With r²SCAN, we obtain for Hf5CN4 (C2/m) a smallest interatomic separation of 2.231 Å.
Calculations on Y6AuAg5 (P2/m) with r²SCAN yield a smallest interatomic separation of 3.091 Å.